We ran r2SCAN+rVV10 on the etch step *GaF2 + HF(g) → *GaF2-F + H (on 1 As), where F is shared with Ga (HF splitting its H-F bond; once the site has reacted with 2 HF) on adsorbate-free GaAs(110) (1.35 nm² cell) and found that its length of the new Ga-F bond in the product is 1.94 Å.